Computed values

DD-RSH-CAM gives magnesium substituting for silicon (Mg_Si) in 4H-SiC (site 2a, first coordination shell 4 × C, average site–C distance 1.88 Å) (remark: a lower state may be missing) a lowest stable charge of -2 e. LAK on r²SCAN+rVV10 geometries predicts that As-doped 2H-MoSe2 (P63/mmc) with 1.56% of Se sites substituted (5.0×10²⁰ cm⁻³) (neutral dopants periodically arranged in the layered bulk, cell fixed to the undoped r2SCAN+rVV10 one, spin-orbit interaction omitted) (remark: the same calculation in HSE06 missed its lab check) has an optical effective mass along c (undoped host with as many holes in rigid bands) of 1.34 m_e and an optical effective mass perpendicular to c (undoped host with as many holes in rigid bands) of 0.872 m_e. DD-PBE0 + transition-state theory with r²SCAN prefactors gives interstitial H in amorphous In-Ga-Zn oxide (In:Ga:Zn = 2:1:1) (171-atom sample no. 6) (remark: a learned potential made the glass; the activation energy is too high, to judge by measurements) a log10 of the defect's diffusivity in cm²/s (charge +1, at 100 °C) of -17.6, a log10 of the defect's diffusivity in cm²/s (charge +1, at 200 °C) of -14.1, a log10 of the defect's diffusivity in cm²/s (charge +1, at 300 °C) of -11.9 and a log10 of the defect's diffusivity in cm²/s (charge +1, at 400 °C) of -10.4. rev-vdW-DF2 predicts that adsorbed CH3C(CH2)OH on Co/Si-terminated CoSi2(110) (remark: this method missed its lab check on binding energies) has a harmonic free energy of adsorption at 10 Pa (200 °C) of 0.12 eV, a harmonic free energy of adsorption at 10 Pa (300 °C) of 0.41 eV and a harmonic free energy of adsorption at 10 Pa (400 °C) of 0.69 eV. HSE06 on r²SCAN+rVV10 geometries predicts that SnS-type monolayer SnS (under -2% uniaxial strain along the armchair direction, zigzag lattice constant fixed, relaxed from a polar initial structure) (remark: not checked against measurements) has an in-plane 2D polarization of 314 pC/m and an effective charge of a metal atom over its polar displacement of 4.4 e. r²SCAN on PBEsol geometries predicts that a random distribution of interstitial oxygen in ZrAl3 in I4/mmm, No. 139 (D0_23 structure, 5.8 defects per 100 lattice sites) has a density of states at the Fermi level of 0.29 states/(eV atom). transition-state theory on optB88-vdW//r²SCAN+rVV10 gives the reaction MoO2Cl2 → MoO2Cl* + Cl* at a full inhibitor layer of bis(dimethylamino)dimethylsilane (bound by SiMe2(NMe2)2 → SiC6H17N2* + ½ H2; 1.9 per nm²) on clean Ru(0001) (1.57 nm² periodic slab, gas held at 10 Pa) (remark: not checked against measurements; from a constrained structure, not a true saddle; the adsorbed precursor is ionized, so this holds only at about one per cell; the inhibitors move aside, over an unknown barrier; the top may be a constrained point on the way into the layer; with estimated vibrations) a log10 of the rate constant of the reaction from the adsorbed state in s⁻¹ (400 °C) of 9.4. rev-vdW-DF2 gives the band of the bend of OH bonded to three In (the lower in wavenumber of 2 such; one mode per cell) at the reacting site after the step O-H* + MoO2Cl2 → O-MoO2Cl* + HCl on hydroxylated bixbyite In2O3(111), with 3.4 bridging OH per nm² (1.8 nm² cell) (remark: such values missed their lab check in r2SCAN+rVV10; the product may have lower forms) a harmonic wavenumber of 565 cm-1. r²SCAN+rVV10 predicts that polar orthorhombic (Pca21) Hf0.5Zr0.5O2 with Ta on 3.12% of the cation sites and N on 1.56% of the anion sites (stress-free, one quasi-random Zr16Hf15TaO63N cell, uniform polarization reversal with the polar and spacer layers swapping roles) (remark: this method missed its lab check; another path to the same state is lower; real films switch at far lower fields) has an intrinsic coercive field from the path's steepest slope (forward) of 15.8 MV/cm and an intrinsic coercive field from the path's steepest slope (backward) of 15.2 MV/cm. ωB97M-V//r²SCAN+rVV10 gives the reaction O-H* + O-Hf(NMe2)3* → (O)2Hf(NMe2)2* + HNMe2 (later ligand exchange; following O-H* + Hf(NMe2)4 → O-Hf(NMe2)3* + HNMe2; the grafted Hf is bonded to two O of the surface) on hydroxylated monoclinic ZrO2(-111), with 4.5 bridging OH per nm² (1.33 nm² cell) (remark: r2SCAN+rVV10 missed its lab check on barriers; may be largely strain) an activation barrier of 1.39 eV and a reverse barrier (from the adsorbed products) of 1.13 eV. r2SCAN predicts that wz-AlN with a cation-site In concentration of 33.3% ((0001) film under -2% biaxial strain, one quasirandom Al32In16N48 supercell, lowest of the unconstrained polarization-reversal paths found, 48 f.u. reversed) (remark: not checked against measurements) has a switching barrier of 92.8 meV per formula unit. PBEsol predicts that Mg in I4/mmm, No. 139 (r2SCAN-relaxed structure) (remark: in the main functional it relaxed into a higher symmetry; the lattice has imaginary phonons at 295 K in one or more functionals) has a mean Fermi velocity of 12.7 ×10⁵ m/s. r²SCAN+rVV10 predicts that anatase TiO2 with 2 La for Ti and 2 Cl for O in 8 formula units (lowest arrangement found, stress-free) (remark: this method missed its lab check; the rutile cell is probably only metastable; the rutile cell is partly reconstructed; the anatase cell is probably only metastable; the anatase cell is partly reconstructed; these methods wrongly put other TiO2 phases below rutile) has an energy relative to the rutile phase of -1.3 meV per formula unit. LDA on r²SCAN geometries gives glide on (110) with slip vector 1/2[1-11] in AlCo in Pm-3m, No. 221 (3% tensile strain normal to the plane, including the work done against the constant normal stress) (remark: not checked against measurements) a unstable stacking fault energy (also relaxed sideways) of 1089 mJ/m². HISS gives interstitial O in amorphous In-Zn-O with an In/Zn atomic ratio of 1/3 (peroxide dumbbell when relaxed at charge 0, O–Zn 1.95 Å and O–In 2.21 Å at one end, O–Zn 1.95/2.06 Å at the other) (remark: a learned potential made the glass; not checked against measurements, and a related check on crystals missed; a single hole may be bound too weakly; one site in one model; includes a lasting rearrangement of the glass) a transition level below conduction band (0/-1) of -0.14 eV, a transition level below conduction band (-1/-2) of 1.74 eV, a transition level above valence band (0/-1) of 3.11 eV and a transition level above valence band (-1/-2) of 1.23 eV. ωB97M-V//PBE0-D3(BJ) predicts that the gas-phase reaction In(SH)3 → In(SH)2 + SH (remark: not checked against measurements) has a bond dissociation enthalpy at 298 K of 303.3 kJ/mol, a Gibbs energy of reaction at 298 K and 1 bar of 257 kJ/mol, a Gibbs energy of reaction at 500 K and 1 bar of 224 kJ/mol and a Gibbs energy of reaction at 700 K and 1 bar of 192 kJ/mol. HSE06 gives an O vacancy near the monoclinic-HfO2(001)/amorphous-SiO2 interface (1.5 Å from interface 1 on the m-HfO2 side, 3-fold Hf-coordinated site) (remark: one site in one model; one charge is only metastable; this method missed its lab check) a transition level above valence band of monoclinic HfO2 (-1/-2) of 5.89 eV, a transition level below conduction band of monoclinic HfO2 (-1/-2) of -0.21 eV, a transition level above valence band of amorphous SiO2 (-1/-2) of 6.44 eV and a transition level below conduction band of amorphous SiO2 (-1/-2) of 1.03 eV. BEEF-vdW on rescaled rev-vdW-DF2 geometries gives Ge in place of one Si atom 0.6 Å below the Ni-terminated δ-Ni2Si(100) surface (axes b < a < c) (remark: the same calculation in rev-vdW-DF2 missed its lab check on pure metals; the clean slab may be magnetic) a substitution energy (Ge taken from solid Ge, Si returned to solid Si) of 0.21 eV. HISS gives Si_2O≡Si dangling bond near the Si(001)/SiO2 interface (1.2 Å into the Si from interface 1, total charge 0, reaction: Si-H + H2O → Si-OH + H2) (remark: one path at one site in one model; the products have a lower arrangement; not checked against measurements) an energy of the final state relative to the neutral passivated site alone and H2O in the gas of -0.17 eV. HSE06 on r²SCAN geometries predicts that an O atom (bonded to 1 Ga and 3 Zn at 1.86 to 2.11 Å) in amorphous ternary oxide containing gallium and zinc in a mole ratio of 1 to 1 (sample 2, generated by quenching, no defect introduced) (remark: such values missed their lab check; a learned potential made the glass) has a quadrupole coupling C_Q of ¹⁷O of 2.96 MHz. DD-RSH-CAM predicts that interstitial arsenic (As_i) in Al7BN8 in Cm, No. 8 (alloy with an ordered atomic arrangement) (remark: a lower state may be missing; a charge may not be stable; this method missed its lab check) has a transition level above valence band (+1/0) of 3.56 eV, a transition level below conduction band (+1/0) of 2.36 eV, a transition level above valence band (0/-1) of 3.70 eV and a transition level below conduction band (0/-1) of 2.21 eV. rev-vdW-DF2 gives the Si-terminated TiSi(210) slab with CHNH2 adsorbed (bulk axes b < c < a) (remark: this method missed its lab check) a formation energy (against CH4(g), NH3(g) and H2(g)) of 0.58 eV. r²SCAN+rVV10 on rescaled rev-vdW-DF2 geometries predicts that a single Mg-for-Si substitution in the terminating Co/Si plane of CoSi(100) (remark: the same calculation in rev-vdW-DF2 missed its lab check on pure metals; the slab may have a lower magnetic state; the clean slab may be magnetic) has a substitution energy (Mg taken from solid Mg, Si returned to solid Si) of 0.90 eV. r2SCAN predicts that Mo migration by the vacancy mechanism in NiAl in Pm-3m (on Ni's site, paired with a vacancy of Ni) (remark: this method missed its lab check; an upper bound) has an activation energy of diffusion at a fixed vacancy concentration of 2.71 eV.